DFT results

1. MgZr2O5 (Cmcm): MPB, on r2SCAN with the gap of HSE06 lower wavelength bound of a waveguide's anomalous-dispersion regime 589 nm
2. BaSr4Ti5O15 (P4/mmm): MPB, on r2SCAN with the gap of HSE06 lower wavelength bound of a waveguide's anomalous-dispersion regime 695 nm
3. calcium aluminum antimonide (Ca5Al2Sb6) (Pbam, orthorhombic): MPB, on r2SCAN with the gap of HSE06 (remark: the shortest wavelength that was tried) lower wavelength bound of a waveguide's anomalous-dispersion regime 2170 nm
4. KAlTiO4 (P31c): MPB, on r2SCAN with the gap of HSE06 lower wavelength bound of a waveguide's anomalous-dispersion regime 764 nm
5. ordered Sr0.75Ca0.25HfO3 (Pm, monoclinic): MPB, on r2SCAN with the gap of HSE06 lower wavelength bound of a waveguide's anomalous-dispersion regime 562 nm
6. Ti3GeO8 (C222, orthorhombic), gap: own: MPB, on r2SCAN with the gap of HSE06 lower wavelength bound of a waveguide's anomalous-dispersion regime 652 nm
7. double perovskite Ba2CaTeO6: MPB, on r2SCAN with the gap of HSE06 lower wavelength bound of a waveguide's anomalous-dispersion regime 567 nm
8. KMgBi (P4/nmm): MPB, on r2SCAN+rVV10 with the gap of HSE06 lower wavelength bound of a waveguide's anomalous-dispersion regime 1428 nm